Formula & Space group & System & Functional & Remark & Result \\
\hline
Sc3Ga3WO12 & #146 & at the lattice parameters of In3Ga3WO12 & PBE & doubtful & m_e* 3.99 m0 \\
YScInN3 & #107 & (100) plane strained biaxially by +2% & GLLB-SC & doubtful & hole effective mass (harmonic mean over directions) 0.411 m0 \\
Ir2Se3 & Pbcn & - & PBE0@PBE & - & calculated electronic band gap 1.5 eV \\
Si2CGe & #122 & (100) plane strained biaxially by +1.5% & r2SCAN & without LO-TO splitting & highest Γ-point phonon frequency 685 1/cm \\